Simulation summary

1. orthorhombic B3 V2 (No. 63), partner: Cu(001): r²SCAN+rVV10 work of adhesion to Cu(001) (r2SCAN+rVV10) 3.30 J/m², wetting ratio Wad/2γ with Cu(001) (r²SCAN+rVV10) 0.81, excess energy per unit area of the interface with copper (001) at the r²SCAN+rVV10 level 2.37 J/m²
2. TiWB3 (Cmcm), partner: Cu(001): r²SCAN+rVV10 work of adhesion to Cu(001) (r2SCAN+rVV10) 4.10 J/m², wetting ratio Wad/2γ with Cu(001) (r²SCAN+rVV10) 1.00, excess energy per unit area of the interface with copper (001) at the r²SCAN+rVV10 level 2.12 J/m²
3. tetragonal Ga1 Ir5 Ti2 (No. 123), partner: Cu(001), face: (0 0 1): r²SCAN+rVV10 work of adhesion to Cu(001) (r2SCAN+rVV10) 4.01 J/m², wetting ratio Wad/2γ with Cu(001) (r²SCAN+rVV10) 0.98
4. orthorhombic F1 N3 Ta2 (No. 38), partner: Cu(001): r²SCAN+rVV10 work of adhesion to Cu(001) (r2SCAN+rVV10) 0.39 J/m², wetting ratio Wad/2γ with Cu(001) (r²SCAN+rVV10) 0.09, excess energy per unit area of the interface with copper (001) at the r²SCAN+rVV10 level 2.12 J/m²
5. orthorhombic B3 Ta1 Ti1 (No. 63), partner: Cu(001): r²SCAN+rVV10 work of adhesion to Cu(001) (r2SCAN+rVV10) 4.04 J/m², wetting ratio Wad/2γ with Cu(001) (r²SCAN+rVV10) 0.99, excess energy per unit area of the interface with copper (001) at the r²SCAN+rVV10 level 2.34 J/m²
6. trigonal B10 C6 Sc5 Ti6 (No. 164): r²SCAN+rVV10 work of adhesion to Cu(001) (r2SCAN+rVV10) 4.14 J/m²
7. rhombohedral Cs1 Hf3 N16 Sc1 Zr8 (No. 166), partner: Cu(001): r²SCAN+rVV10 work of adhesion to Cu(001) (r2SCAN+rVV10) 0.15 J/m², wetting ratio Wad/2γ with Cu(001) (r²SCAN+rVV10) 0.04, excess energy per unit area of the interface with copper (001) at the r²SCAN+rVV10 level 2.15 J/m²
8. L12 Ni3Ge, partner: Cu(001), face: (1 0 0): r²SCAN+rVV10 work of adhesion to Cu(001) (r2SCAN+rVV10) 5.05 J/m², wetting ratio Wad/2γ with Cu(001) (r²SCAN+rVV10) 1.23